Computed values

Within CAM-B3LYP, tetragonal As4GeMg2Si [I-4, #82] is found to have a computed min. direct gap of 4.403 eV, a G_VRH of 37.12 GPa, an isotropic Young's modulus in the Voigt–Reuss–Hill (VRH) scheme of 93.68 GPa, a second-order elastic constant C11 of 106.0 GPa, a second-order elastic constant C12 of 44.65 GPa and a second-order elastic constant C13 of 50.73 GPa.
Within GGA-PBEsol, rhombohedral AgCl5Li4 [R3m, #160] is found to have a harmonic mean of the directional hole effective masses of 2.180 m₀, a G_VRH of 6.46 GPa, an isotropic Young's modulus in the Voigt–Reuss–Hill (VRH) scheme of 17.89 GPa, a second-order elastic constant C11 of 34.49 GPa and a second-order elastic constant C12 of 20.11 GPa.
hexagonal Al4MgSr [P6/mmm, #191] was studied in vdW-DF-cx, where its K_0 equals 46 GPa.
rhombohedral Al2Ga2N5Sc [R3m, #160] was studied in HSE, where its atomic volume equals 11.6 A^3/atom.
monoclinic H4La4S2SeTe [C2/m, #12] was studied in HSE12, where its atomic volume equals 19.5 A^3/atom.
Within GGA-PBEsol, SrPb4S5 [Immm] (remark: doubtful) is found to have an average ε_∞ of 13.15 and a directionally averaged long-wavelength refractive index of 3.626.
Within LAK, monoclinic AlB2GaN4 [Pm, #6] (+1.5% biaxial strain parallel to (010)) is found to have an atomic volume of 8.6 A^3/atom.
Within r2SCAN+D3(BJ), orthorhombic CH3Cl [Cmc21, #36] (at 6 GPa) is found to have an atomic volume of 8.8 A^3/atom.
Within HSE, orthorhombic MoTaTiW [Pmmm, #47] is found to have a K_0 of 223 GPa.
Within HSE, tetragonal CuInTi2 [P4/mmm, #123] (remark: doubtful) is found to have a maximum local spin moment of 0.888 μB.
rhombohedral F3SSe2Y3 [R32, #155] was studied in r²SCAN, where its atomic volume equals 17.8 A^3/atom.
Within GGA-PBEsol, orthorhombic Ga2O4Sr [Pnma, #62] (in the SrAl2O4 lattice) (remark: without LO-TO splitting) is found to have a highest optical phonon frequency at Γ of 677 cm^-1.
Within PET-OMat-S (machine-learned potential), YZn3Ru2 [Cmmm] is found to have a G_VRH of 39.81 GPa, an isotropic Young's modulus in the Voigt–Reuss–Hill (VRH) scheme of 107.3 GPa, a VRH Poisson's ratio of 0.348, an isotropic aggregate V_P of 4.630 km s⁻¹, a transverse sound velocity v_t of the polycrystalline aggregate of 2.237 km s⁻¹ and a Debye temperature from elastic constants of 291.4 K.
Within HSE, orthorhombic Cs3FH2 [Immm, #71] (at 1.5 GPa) is found to have an atomic volume of 28.0 A^3/atom.
Within GW (G0W0@PBEsol), tetragonal O2Zr (+2% biaxial strain parallel to (100)) is found to have a computed min. direct gap of 5.731 eV. When O2Zr (tetragonal, P42/nmc) is measured, the smallest direct gap is 5.87 eV (film, nanostructure, 5 nm layers in Al2O3 nanolaminate, Al2O3 absorption subtracted, optical transmission and reflection).
Within vdW-DF, half-Heusler BiRhTi is found to have an atomic volume of 21.8 A^3/atom.